DFT results

| Formula | Symmetry | System | Theory | Remark | Result |
|---|---|---|---|---|---|
| HfSiO4 | I41/amd | La on Hf's site next to P on Si's site, charge -2 | DFT (r2SCAN) | such values missed their lab check; the frozen core may make Si's shifts 10 to 20% too large | initial-state Si 2p core-level binding energy shift relative to the pristine crystal for an atom 3.1 Å from the defect center -0.48 eV |
| amorphous In-Ga-Zn-O (In:Ga:Zn = 2:3:1) | - | In atom (neighbours O at 2.11, 2.13, 2.14, 2.18 and 2.23 Å; nearest metal Ga at 2.95 Å; 4.95 Å from the defect) at an O vacancy with one H 2.3 Å away (charge 0; as H on metal; the missing O was bonded to 2 Ga and 1 Zn; the metals nearest to the vacant site are Ga at 1.6 Å, Zn at 2.6 Å, Ga at 2.9 Å, Zn at 3.4 Å and Ga at 3.4 Å) | LAK on r2SCAN geometries | a learned potential made the glass; this form is never the stable one in HSE06 | local s spin magnetization inside the PAW sphere 0.009 electrons; p spin population ρp inside the atom's PAW sphere 0.004 electrons; on-site d spin population (PAW sphere) 0.001 electrons |
| atomic B on the Si-terminated MnP-type RhSi(011) surface | - | axes b < a < c, 1.3 B atoms/nm², most stable site | rev-vdW-DF2 | - | B height above the topmost atoms of the clean surface 0.29 Å; nearest-neighbor B–Si distance 2.00 Å; nearest-neighbor B–Rh distance 2.28 Å; partial charge on B from Bader analysis -0.63 e |
| gallium(III) nitride | - | Feᵢ defect, net magnetization 4 μB (q = +2), 3 μB (q = +1) | HSE06 + one-dimensional multiphonon theory | from an extrapolated curve; such values missed their lab check badly, and real capture can be far faster | hole capture cross section by direct multiphonon emission at 300 K for the defect in charge state +1 8.2e-23 cm²; hole capture cross section by direct multiphonon emission at 150 K for the defect in charge state +1 3.3e-24 cm²; hole capture cross section by direct multiphonon emission at 450 K for the defect in charge state +1 9.8e-22 cm²; nonradiative hole capture coefficient at 300 K, direct multiphonon emission, for a centre initially in charge state +1 8.2e-16 cm³/s; Ea of the hole-capture cross-section σp(T) around 300 K (initial charge state q = +1) 0.14 eV |
| ferroelectric orthorhombic hafnium dioxide | - | Sc_Hf–Al_Hf pair, charge -1, spin 1/2, about C1 symmetry, nucleus: Sc with 7 O at 2.04 to 2.57 Å, part of the defect, 2.57 Å from the atom with the most spin | PBEsol on HSE06 geometries | transition-metal guests' couplings missed their lab check; this charge is never the stable one; the electron may be partly the host's own | Fermi contact hyperfine coupling of ⁴⁵Sc -4.65 MHz; axial anisotropic part b of the scandium-45 hyperfine tensor (A∥ = a + 2b) 1.11 MHz |
| LaF₃ (0001) | - | ligand transfer F* + AlCl(CH3)2 → CH3* + AlFCl(CH3), which hands CH3 to a top La atom (originally bonded to 9 F; already with 2 CH3 in place of as many F), 1.33 nm² surface cell | r2SCAN+rVV10 | the ligand ends on another atom | reaction ZPE change, ΔZPE_rxn (separated products minus separated reactants) -0.02 eV |
| SiHI₂ adsorbate on Ni/Si-terminated NiSi(111) with a preadsorbed dmap density of 1.9 nm⁻² | - | 1.54 nm² cell, dmap: 1-dimethylamino-2-propoxide | r2SCAN+rVV10//rev-vdW-DF2 | the same calculation in rev-vdW-DF2 missed its lab check on clean surfaces; an adsorbed state may be short-lived; the layer has a lower arrangement that the search missed; the clean surface's cell may differ in width | ΔΔE_ads vs. clean surface (positive = weaker binding) -0.10 eV |
| amorphous ternary oxide containing gallium and zinc in a mole ratio of 1 to 5 | - | O atom (bonded to 2 Ga and 1 Zn; 3.07 Å from the defect) at an O vacancy with one H 2.3 Å away (charge -1; as H on metal; the missing O was bonded to 2 Ga and 1 Zn; the metals nearest to the vacant site are Ga at 1.6 Å, Ga at 1.8 Å, Zn at 2.5 Å, Zn at 2.9 Å and Zn at 3.3 Å) | DFT (r2SCAN) | such values missed their lab check; a learned potential made the glass; metals trap two of the electrons, and in HSE06 such forms are almost never as stable as charge +1 | oxygen-17 quadrupolar coupling C_Q 4.55 MHz; EFG tensor asymmetry 0.89 |
| near-interface V_O plus H for Al₂O₃ on As-terminated In₀.₅Ga₀.₅As(001) | - | 2.8 Å into amorphous Al₂O₃ from interface 1, the upper As-terminated In₀.₅Ga₀.₅As(001) face against Al₂O₃ | TASK | one site in one model; one charge is only metastable; the same calculation in HSE06 missed its lab check | Et − Ev (+1/0), In₀.₅Ga₀.₅As 1.27 eV |
| Si(100)-(2×1), with one H on each dimer atom | - | band of the C-C stretch of CH bonded to two C and Ru (the lower in wavenumber of 2 such; one mode per cell) at the reacting site after the step Si-H* + RuCp2 → Si-Ru(C5H5)* + CpH, 1.2 nm² cell | r2SCAN+rVV10 | the product may have lower forms | d_avg of the bonds involved in the stretching mode 1.430 Å; Cartesian spring constant between the bonded atoms along the internuclear axis 27.6 eV/Å² |
| B1 lead sulphide | - | Fᵢ defect | DD-RSH-CAM + a hydrogenic model with r2SCAN's band mass | a lower state may be missing; spin-orbit coupling matters here, and is left out; this method missed its lab check | acceptor ionization energy (0/−1) 0.00 eV; charge-state transition level (0/−1) under the CBM 0.59 eV |
| ordered Ga₀.₁₂₅Al₀.₈₇₅N | Cm | Re_Al defect, chemically ordered alloy, 4b position with a first shell of 4 N at a mean radius of 1.89 Å, growth most favourable to this defect, μ − μ_element = 0 eV for Re and -2.23 eV for Al | r2SCAN with HSE06 band edges | not checked against measurements | defect formation energy at the valence band maximum (q = +2) -0.67 eV; defect formation energy at the valence band maximum (q = +1) 1.75 eV; defect formation energy at the valence band maximum (q = 0) 5.01 eV; defect formation energy at the valence band maximum (q = -1) 9.45 eV; defect formation energy at the valence band maximum (q = -2) 14.35 eV; defect formation energy at mid-gap 4.37 eV |
| gas-phase ligand exchange MoCp2Cl2 + AlH3 → MoHCpCl2 + AlH2Cp | - | - | transition-state theory with Eckart tunneling on PW6B95-D3(BJ)//ωB97X-D3(BJ) | not checked against measurements; a lower saddle may exist; needs a change of spin, so may be far slower; another path, which needs no crossing of spins, may set the rate | log10 of the triplet-channel high-pressure limiting rate coefficient in cm³ molecule⁻¹ s⁻¹ at 100 °C -16.5; log10 of the triplet-channel high-pressure limiting rate coefficient in cm³ molecule⁻¹ s⁻¹ at 200 °C -15.9; log10 of the triplet-channel high-pressure limiting rate coefficient in cm³ molecule⁻¹ s⁻¹ at 300 °C -15.4; log10 of the triplet-channel high-pressure limiting rate coefficient in cm³ molecule⁻¹ s⁻¹ at 400 °C -15.1 |
| Si4O5N2 on Si(001) | - | Si atom (bonded to 1 H at 1.47 Å, 1 N at 1.71 Å and 2 Si at 2.33 to 2.35 Å; bonded to the added H; 1.2 Å into the Si from the interface) at interstitial H (charge 0; spin moment 1 μB; at the interface) in a stack | PBEsol ΔSCF on HSE06 geometries | atoms' shifts narrowly missed their lab check; one small model of the interface; the mean of any spin-split line; atoms move off their sites; the frozen core made Si's shifts 12% too large in test molecules | Si 2p BE shift vs. the same atom without the defect -0.91 eV |
| ordered Hf₀.₅Zr₀.₅O₂ | Pc | Vac_O–Sc_Hf pair, ordered phase of the alloy, minimum-energy defect configuration at each q | hybrid DFT (HSE06) | not checked against measurements | defect relaxation volume in charge state +1 at EF = E_VBM 0.4 Å^3; charge-state +1 relaxation volume, Fermi level pinned to the conduction band edge 2.2 Å^3; biaxial strain coefficient of the formation energy ((001) plane, tensile strain positive) in charge state +1, Fermi energy at the valence-band maximum 40 meV/%; strain derivative of the defect formation energy under uniaxial tension along [100], charge state +1, Fermi level at the VBM 9 meV/% |
| unimolecular gas-phase decomposition of Cr(CO)₄(PH₃) to Cr(CO)₄ + PH₃ | - | - | r2SCAN-D4//ωB97X-D3(BJ) | not checked against measurements | bond dissociation energy at 0 K 1.44 eV |